[VASP (PBEsol with hybrid band edges)] phosphorus-doped ZnTe with a dopant concentration of 10^17.4 cm⁻³, annealed at 400 °C after growth at 1000 °C, an anion share of 0.43 and a hydrogen partial pressure of 10^0 bar (remark: in holes, at the solubility limit): log10 doping limit (cm⁻³) = 19.20
[our DFT code (r2SCAN)] 10^20.5 cm⁻³ Be-doped GaAs from growth at 900 °C and anion share 0.7 (remark: in holes, at the solubility limit): log10 doping limit (cm⁻³) = 20.64
[HSE (25% exact exchange in Si, 33% in Ge) defect energies with mass action] Ge grown at 600 °C and doped with Ga to 10^20.18 cm⁻³ (remark: in holes, at the solubility limit): log10 doping limit (cm⁻³) = 20.46
[VASP (PBEsol with hybrid band edges)] sodium-doped SnSe with a dopant concentration of 10^18.5 cm⁻³, annealed at 250 °C after growth at 300 °C, an anion share of 1 and a hydrogen partial pressure of 10^−2 bar (remark: in holes, at the solubility limit): log10 doping limit (cm⁻³) = 19.42